monoclinic Na3HF2 [C2/m, monoclinic]
functional: PET-OMat-S (machine-learned potential)
mean atomic volume: 13 Å^3/atom